Computed values

Bromine on the chlorine site (Br(Cl)) in Na3OCl (Pm-3m, #221) (on 1 of 8 sublattice sites) was studied in r2SCAN+D4, where its substitution energy equals 0.2 eV.

Nitrogen on the oxygen site (N(O)) (4-fold site) in InAlO3 (P6_3/mmc, #194) (on 1 of 18 sublattice sites) was studied in DFT-r2SCAN, where its substitution energy equals 5.6 eV.

Within DFT-r2SCAN, molybdenum on the chromium site (Mo(Cr)) in C15 NbCr2 (Fd-3m, #227) (on 1 of 16 sublattice sites) is found to have a substitution energy of 0.1 eV.

Within r2SCAN+D3(BJ), boron on the silicon site (B(Si)) in Mg2SnSiO6 (R3, #146) (on 1 of 4 sublattice sites) is found to have a substitution energy of 4.6 eV.

Within DFT (LDA), Nb substituting for W (next to 6 S) in WSSe (P-6m2) (1 in 8) (remark: doubtful: it includes the strain energy of another functional's geometry) is found to have a substitution energy of -1.0 eV.

Within vdW-DF, Bi substituting for Sn in ZrSnSe4 (P-3m1) (1 in 4) (remark: doubtful: it includes the strain energy of another functional's geometry) is found to have a substitution energy of 0.8 eV.

Within r2SCAN+SOC, niobium on the vanadium site (Nb(V)) in VMoB4 (Pmmm, #47) (on 1 of 4 sublattice sites) is found to have a substitution energy of 0.1 eV.

Within DFT-PBEsol, silver on the magnesium site (Ag(Mg)) (site 1 of 4) in LiMg7 (P-6m2, #187) (on 1 of 28 sublattice sites) (remark: doubtful) is found to have a substitution energy of -0.3 eV.

Tin on the aluminum site (Sn(Al)) (site 1 of 2) in Al2B3N5 (Cm, #8) (on 1 of 6 sublattice sites) was studied in SevenNet-l3i5+D3(BJ) (machine-learned potential), where its substitution energy equals 5.0 eV.

Gallium on the silicon site (Ga(Si)) (site 3 of 3) in GeSi3 (Pmma, #51) (on 1 of 24 sublattice sites) was studied in DFT-PBEsol, where its substitution energy equals 0.6 eV.

Within DFT-r2SCAN, lithium on the sodium site (Li(Na)) (site 3 of 3) in Na3BiO4 (P2/c, #13) (on 1 of 12 sublattice sites) is found to have a substitution energy of -0.2 eV.

Within rVV10, Cl substituting for Se (next to 3 Ge) in SnGeSe2 (Pmn21) (1 in 16) (remark: doubtful) is found to have a substitution energy of -0.1 eV.